monoclinic ordered AgHg2In0.5Ga0.5Se4 (space group No. 6) by r2SCAN -> E_mix (ref. AgHg2InSe4 and AgHg2GaSe4, both Ama2) 2.567 meV atom⁻¹